We ran r2SCAN+rVV10 on Ga₂Ge₃Se(001) [I4̄m2] and found that its E_surf is 0.89 J/m^2.